Calculated properties

With HSE06, we obtain for C on O's site next to Y on Hf's site in monoclinic HfO2 (P21/c) (charge +2, spin 1/2, on the O site with 3 Hf at a mean 2.08 Å, about C1 symmetry, nucleus: Hf with 7 O at 2.09 to 2.20 Å, 2.92 Å from the atom with the most spin) (remark: the isotropic part lacks core polarization) a ¹⁷⁷Hf Fermi contact hyperfine interaction of 20.0 MHz and a dipolar ¹⁷⁷Hf hyperfine coupling constant T (A∥ = a_iso + 2T) of 2.13 MHz.